Simulation summary

hybrid DFT (HSE06) predicts that Li replacing Mg (Li_Mg) in rock-salt MgO (charge 0, spin 1/2, about C4v symmetry, nucleus: Mg with 6 O at 2.06 to 2.14 Å, 2.14 Å from the atom with the most spin, mean of 4 alike) (remark: HSE06, which gave the structure, may spread the hole too far) has a ²⁵Mg nuclear quadrupole coupling constant of 2.88 MHz, an EFG asymmetry parameter η of 0.45, a net unpaired spin inside the atomic Voronoi polyhedron of -0.006 electrons, a s-projected spin magnetization within the atom's PAW sphere of -0.001 electrons, a site-projected net spin of p character (PAW sphere) of -0.001 electrons and a d-orbital spin population in the atom's PAW sphere of -0.001 electrons.